[DFT (r2SCAN)] GaSr₂Si₃ (Pmm2): states at the Fermi level = 0.39 per eV per atom
[DFT (r2SCAN)] In₅Ag₄Sr₂ (Fmmm): states at the Fermi level = 0.36 per eV per atom
[DFT (r2SCAN)] Au₃Mn (P4/mmm): states at the Fermi level = 0.33 per eV per atom
[DFT (r2SCAN)] Ga₃Pt₄MgCa₂ (P4̄m2): states at the Fermi level = 0.35 per eV per atom
[DFT (r2SCAN)] In₃HgIr (Pm3̄m): states at the Fermi level = 0.24 per eV per atom
[DFT (r2SCAN)] Ag₃Mg₄ (R3̄): states at the Fermi level = 0.28 per eV per atom
[DFT (r2SCAN)] RhMgSc₃ (C2/m): states at the Fermi level = 0.66 per eV per atom
[DFT (r2SCAN)] Sn₃AgPd₄Ba₂ (P4̄m2): states at the Fermi level = 0.54 per eV per atom
[DFT (r2SCAN)] Zr3SnN2 (P63/mmc): states at the Fermi level = 0.29 per eV per atom
[DFT (r2SCAN)] Y2Al2GeSi (Amm2): states at the Fermi level = 0.27 per eV per atom
[DFT (r2SCAN)] Ga₅Ir₆Sc (Cmmm): states at the Fermi level = 0.30 per eV per atom
[r2SCAN+U+rVV10] MoKBr₆ (C2/c): states at the Fermi level = 0.088 per eV per atom
[DFT (r2SCAN)] AlZnIrCa (C2/m): states at the Fermi level = 0.50 per eV per atom
[DFT (r2SCAN)] Ir₄La₂Ge₃As (P4̄m2): states at the Fermi level = 0.36 per eV per atom
[r2SCAN+rVV10] BiAgSbS₄ (Imma): states at the Fermi level = 0.41 per eV per atom
[DFT (r2SCAN)] RhMnAs₂ (Pmc2₁): states at the Fermi level = 0.41 per eV per atom
[DFT (r2SCAN)] GaZrPt₂ (Fm3̄m): states at the Fermi level = 0.52 per eV per atom
[DFT (r2SCAN)] CaRh3Ge6 (Cmcm): states at the Fermi level = 0.32 per eV per atom
[DFT (r2SCAN)] Cu₉BaGe₄ (I4/mcm): states at the Fermi level = 0.18 per eV per atom
[DFT (r2SCAN)] RuPaPH (P4/nmm): states at the Fermi level = 0.55 per eV per atom
[DFT (r2SCAN)] Ir₃Ca₂Ge₅ (Ibam): states at the Fermi level = 0.34 per eV per atom
[DFT (r2SCAN)] Zn₆Cu₆Zr (Immm): states at the Fermi level = 0.44 per eV per atom
[r2SCAN+rVV10] Sn₂Cu₂Ca₃P₄ (P3̄m1): states at the Fermi level = 0.044 per eV per atom
[DFT (r2SCAN)] Pd₃SrP (P4mm): states at the Fermi level = 0.36 per eV per atom
[DFT (r2SCAN)] Sr₂Ba₇ (P6̄2m): states at the Fermi level = 1.01 per eV per atom
[DFT (r2SCAN)] CuRh₉Ti₂ (P4/mmm): states at the Fermi level = 0.80 per eV per atom
[DFT (r2SCAN)] NiMoTi₂ (P4/mmm): states at the Fermi level = 0.65 per eV per atom
[DFT (r2SCAN)] In₂Mg₂La₂Ba (R3̄m): states at the Fermi level = 0.40 per eV per atom
[DFT (r2SCAN)] Ir₃Ni (Imm2): states at the Fermi level = 0.86 per eV per atom
[DFT (r2SCAN)] GaZn₂Ir₃ (Cmmm): states at the Fermi level = 0.29 per eV per atom
[DFT (r2SCAN)] Zn₆YCa₂ (P6/mmm): states at the Fermi level = 0.72 per eV per atom
[r2SCAN+rVV10] La₃SrSe₄ (Cmmm): states at the Fermi level = 0.50 per eV per atom